ZrV2Al2 [P4/mbm] was studied in DFT-LDA (remark: doubtful: it includes the strain energy of another functional's geometry), where its ΔHf equals -0.10 eV atom⁻¹. Cs2VI3F [Immm] was studied in HSE06 hybrid DFT (remark: without LO-TO splitting), where its ω_max(Γ) equals 235 cm-1.